Computed values

Compound & Space group & System & Method & Median free path (heat carriers) [nm] & Median speed (heat carriers) [km/s] & Median lifetime (heat carriers) [ps] \\
\hline
fluorite-type Al$_2$Pt & Fm$\bar{3}$m & absolute temperature 300 K & r²SCAN & 57 & 2.0 & 27 \\
MnZn$_2$SbO$_6$ & P1 & absolute temperature 300 K & r²SCAN+U & 47 & 3.3 & 13 \\
manganese platinum protactinium oxide MnPtPaO6 & C2/c & at 600 K & r²SCAN & 11 & 2.1 & 5.0 \\
CdYCsSe$_3$ & Cmcm & absolute temperature 300 K & r²SCAN+rVV10 & 11 & 1.5 & 8.4 \\
WCa$_2$SrN$_4$ & Pmn2$_1$ & absolute temperature 600 K & r²SCAN & 22 & 2.6 & 8.1 \\
GaBe$_2$CuSe$_4$ & I$\bar{4}$2m & absolute temperature 600 K & r²SCAN & 72 & 2.5 & 25 \\
CrCaF$_4$ & I4/mcm & absolute temperature 600 K & r²SCAN+U & 11 & 3.0 & 2.7 \\
Ti3AlC2 & P63/mmc & at 300 K & r²SCAN & 51 & 3.5 & 14 \\
CuGd$_2$O$_4$ & Cmce & absolute temperature 600 K & r²SCAN & 5.9 & 2.8 & 2.2 \\
VBSe$_3$ & R$\bar{3}$ & absolute temperature 600 K & r²SCAN+rVV10 & 18 & 2.6 & 5.6 \\
AuF & P2$_1$/m & absolute temperature 300 K & r²SCAN+rVV10 & 29 & 2.0 & 12 \\
In$_2$Ir$_4$EuGe$_4$ & I$\bar{4}$2m & absolute temperature 600 K & r²SCAN & 27 & 2.4 & 9.2 \\